Si(100)-(2×1) surface with every surface dimer terminated by one F per atom, etch step (*Ge)2SiF2 + F2(g) → (*Ge)SiF3 + *GeF (F2 breaking the Si-Ge back bond; once the site has reacted with 1 F2; Ge in place of two of the site's Si neighbours), surface unit cell of 1.18 nm² by r2SCAN+rVV10 (remark: not checked against measurements) -> initial-state adsorption energy E_ads (negative values indicate binding) -0.18 eV, ΔE from the separated reactants to the product -7.24 eV